Simulation summary

Ruddlesden-Popper Sr5Ti4O13 with 1 K for Sr and 1 Ta for Ti in 2 formula units, lowest arrangement found, stress-free, space group C2 by r²SCAN+rVV10 (remark: not checked against measurements) => average length of the bonds to strontium 2.712 Å, shortest Sr–X bond (X = any bonded atom) 2.504 Å, Sr effective coordination number 10.4, max. Sr displacement from ideal site 0.19 Å, average length of the bonds to potassium 2.720 Å, shortest K–X bond (X = any bonded atom) 2.535 Å
perovskite SrTiO<sub>3</sub>/CaTiO<sub>3</sub> (001) superlattice, 1 and 3 cation planes in turn, stress-free, space group Pmc21 by r²SCAN+rVV10 (remark: not checked against measurements) => average length of the bonds to strontium 2.648 Å, shortest Sr–X bond (X = any bonded atom) 2.477 Å, Sr effective coordination number 9.7, max. Sr displacement from ideal site 0.08 Å, average length of the bonds to calcium 2.492 Å, shortest Ca–X bond (X = any bonded atom) 2.354 Å
a (111) superlattice of perovskite SrTiO3 and BaZrO3, 2 and 2 cation planes in turn, stress-free, space group P1 by r²SCAN+rVV10 (remark: not checked against measurements) => average length of the bonds to strontium 2.810 Å, shortest Sr–X bond (X = any bonded atom) 2.695 Å, Sr effective coordination number 11.3, max. Sr displacement from ideal site 0.14 Å, average length of the bonds to barium 2.878 Å, shortest Ba–X bond (X = any bonded atom) 2.771 Å